TiPtGe (F-43m), on the lattice of HfPtGe | GW (G₀W₀@PBE) | calculated band-gap energy: 1.14 eV
Ge4SSe3 (Pm, no. 6), -0.8% biaxial strain in the (001) plane | rev-vdW-DF2 | direction-averaged hole mass m_h (harmonic mean): 0.368 m0 | E_strained − E_unstrained: 1.029 meV atom⁻¹ | ⟨σ_∥⟩ (tension positive): -0.820 GPa